DFT results

r²SCAN+rVV10 predicts that the etch step (*Ge)(*Si)(*SiCl)GeCl + HCl(g) → (*Si)(*SiCl)GeCl2 + *GeH (HCl breaking the Ge-Ge back bond) on Cl-covered Si0.5Ge0.5(100) surface (2×1, 1 Cl on each dimer atom) (at the Ge that starts bonded to Cl at 2.16, Si at 2.40, Si at 2.47 and Ge at 2.44 Å, whose 2.44 Å bond breaks, 1.22 nm² cell) (remark: one random arrangement of the alloy) has a zero-point energy correction to the barrier relative to the adsorbed reactant of -0.08 eV, a ZPE correction to E_TS (referenced to the separated reactants) of -0.06 eV, a zero-point vibrational energy (ZPVE) correction to the pre-reaction adsorption energy of 0.03 eV and a ΔZPE_rxn (separated reactants → product) of 0.05 eV. r²SCAN+rVV10 gives the etch step (*Si)2(*SiH)SiH + HF(g) + H2O(g) → (*Si)2SiHF + *SiH2 + H2O(g) (HF breaking the Si-Si dimer bond, with H2O as the proton's relay) on mono-H-terminated Si(100)-(2×1) (one H bonded to each dimer atom) (1.18 nm² cell) a ZPE correction to the activation energy from the adsorbed state of -0.02 eV, a ZPE(TS) − ZPE(separated reactants) of 0.13 eV, a ZPVE correction to the pre-reaction co-adsorption energy of both molecules of 0.15 eV and a zero-point energy correction to the reaction energy, from separated reactants to separated products of 0.03 eV. r²SCAN+rVV10 gives the etch step (*O)3Si(OH) + HCl(g) → (*O)2SiCl(OH) + *OH (HCl breaking the Si-O back bond) on amorphous SiO2 surface bearing 1.4 free OH groups per square nanometer (at the Si that starts bonded to O at 1.62, O at 1.64, O at 1.64 and O at 1.66 Å, whose 1.66 Å bond breaks, 1.45 nm² cell) (remark: one patch of a glass that a learned potential made; one site of one small amorphous model; other bonds change too; the surface is metastable, as it has a lower form) a zero-point energy correction to the barrier relative to the adsorbed reactant of 0.05 eV, a ZPE correction to E_TS (referenced to the separated reactants) of 0.11 eV and a ΔZPE_rxn (separated reactants → product) of 0.14 eV.